| compound | symmetry | method | 3p-projected electron count per K site in the occupied bands | DOS-weighted average of E − E_VBM over occupied K 3p states [eV] | 4d-projected electron count per Ag site in the occupied bands | DOS-weighted average of E − E_VBM over occupied Ag 4d states [eV] | 3d-projected electron count per Zn site in the occupied bands | DOS-weighted average of E − E_VBM over occupied Zn 3d states [eV] |
|---|---|---|---|---|---|---|---|---|
| K3Ag3ZnF8 | #166 | r²SCAN | 6.0 | -11.85 | 10 | -0.82 | 10 | -3.94 |